DFT results

When 1T-hafnium diselenide is calculated with PBE+D3(BJ), the lowest optical phonon at the zone centre (negative if imaginary) is 97.94 cm⁻¹.